First-principles data

h-BN (P63/mmc), vacancy of B next to interstitial H, at the measured lattice, charge 0, spin 1, about C2v symmetry, nucleus: B with 3 N at 1.40 to 1.45 Å, 1.4 Å from the atom with the most spin, mean of 2 alike, the lower in isotropic coupling's size of 2 such / DD-PBE0 on HSE06 geometries / isotropic ¹¹B hyperfine coupling constant -6.50 MHz / ¹¹B anisotropic hyperfine constant b (A∥ = a + 2b) 3.47 MHz / ¹¹B quadrupolar coupling constant C_Q 3.50 MHz / Voronoi spin population of the atom 0.004 electrons